DFT results

We ran hybrid DFT (HSE06) on Cu2SiSe3 (#9) (carriers: electrons) and found that its min[E_CB2(k) − E_CB1(k)] for k near the CBM (HSE06, up to 5 eV) is 0.74 eV.